Simulation summary

With HSE06, we obtain for CsNaLi4AsP (space group Pmm2, #25) (remark: without LO-TO splitting) a top optical phonon of 469 cm⁻¹.
With HSEsol, we obtain for BaCu2 (space group P6/mmm, #191) (lattice fixed to that of BaAu2) a lowest optical phonon at the zone centre (negative if imaginary) of 62.09 cm⁻¹.
Calculations on full-Heusler NbFe2Al (space group Fm-3m) with LC-ωPBE yield a calculated smallest direct gap of 5.745 eV.
Calculations on 1T-vanadium disulfide (+3.38% [11-20]/[0001] shear strain) with LDA (VWN) yield a net moment of 0.00 μB per atom.
With r2SCAN, we obtain for RbNaMg2As2 (space group P4mm, #99) (lattice fixed to that of KNaMg2As2) (remark: without LO-TO splitting) a top optical phonon of 309 cm⁻¹.
Calculations on SrMgNI (space group P-6m2, #187) with r2SCAN yield a density of 4.777 g/cm³, a mean distance to the nearest neighbour of 2.641 Å, a lattice constant a of 3.758 Å, a lattice constant c of 14.37 Å and a mean distance from the Mg site to its 3 nearest neighbours of 2.372 Å.
With SevenNet-l3i5 (machine-learned potential), we obtain for Ba3Hf3Sb5P (space group Cm, #8) a transverse speed of sound in a polycrystal of 1.744 km/s and an elastic Debye temperature of 184.0 K.
With LDA, we obtain for SrBrCl (space group F-43m) an energy of mixing from SrCl2 and SrBr2 in the Fm-3m structure of 17.44 meV/atom.